[HSE06 ΔSCF on r2SCAN+rVV10 geometries] hydroxylated α-Al2O3(0001) slab carrying 15.3 bridging OH groups per square nanometer of surface, Al atom (in C2H6AlO; bonded to O and C, and to 2 O of the surface) of the adsorbed product of the step O-AlEt2* + H2O → O-AlEt(OH)* + C2H6 (earlier: AlEt3 monomer binds at O-H and loses Et as C2H6), surface coverage 0.73 nm⁻² (remark: its lab check passed, but had no case like this; the product may have lower forms): Al 2p3/2 chemical shift referenced to the substrate's own Al 2p3/2 line = 0.05 eV
[PBEsol ΔSCF on r2SCAN+rVV10 geometries] gaseous trimethoxoaluminium (Al(OMe)3), Al atom (bonded to 3 O), isolated molecule (remark: its lab check passed, but lacked some of these elements): Al 2p3/2 CLS relative to Al coordinated to 3 Cl in an isolated AlCl3 molecule = -2.29 eV
[PBEsol ΔSCF on r2SCAN+rVV10 geometries] clean (110)-oriented RuAl surface, surface Al atom (bonded to 6 Ru and 4 Al, and to Si of the adsorbate; 0.1 Å above the adsorbate-free surface's top heavy atom) beside intact adsorbed SiI4, surface coverage 1.00 nm⁻² (remark: its lab check passed, but had no case like this; at best metastable, as a reacted form is lower): Al 2p3/2 chemical shift referenced to the substrate's own Al 2p3/2 line = 0.31 eV
[RPBE ΔSCF on r2SCAN+rVV10 geometries] clean (110)-oriented NiAl surface, surface Al atom (bonded to 6 Ni and 3 Al, and to O of the adsorbate; level with the adsorbate-free surface's top heavy atom; one of 2 alike) beside reacted acetic acid (split into C2H3O (on Al and Ni) and OH (on Al and Ni)), surface coverage 1.08 nm⁻² (remark: its lab check passed, but had no case like this; other products may be lower): Al 2p3/2 chemical shift referenced to the substrate's own Al 2p3/2 line = 0.41 eV
[RPBE ΔSCF on r2SCAN+rVV10 geometries] adsorbate-free W(110), Al atom (in C2H6Al; bonded to 2 C, and to 4 W of the surface) of the adsorbed product of the step AlMe3 → AlMe2* + Me*, surface coverage 0.88 nm⁻² (remark: not checked against measurements; the product may have lower forms): core-level Al 2p3/2 binding-energy shift (relative to Al bonded to 3 C in gaseous AlMe3, after adding the adsorbate-free surface's work function) = -2.35 eV
[HSE06 ΔSCF on r2SCAN+rVV10 geometries] AlN(10-10), with one NH2 on each top Al and one H on each top N, surface Al atom (bonded to 4 N; 1.7 Å below the surface's top heavy atom; one of 6 alike) (remark: its lab check passed, but had no case like this): Al 2p3/2 chemical shift referenced to the substrate's own Al 2p3/2 line = 0.02 eV
[HSE06 ΔSCF on r2SCAN+rVV10 geometries] α-cristobalite SiO2(101) with 4.9 single silanols per nm², Al atom (bonded to 3 H and N, and to O of the surface) of intact adsorbed AlH3(NEtMe2), coverage 0.61 per nm² (remark: not checked against measurements): core-level Al 2p3/2 binding-energy shift (relative to Al bonded to 3 H and N in gaseous AlH3(NEtMe2)) = 0.15 eV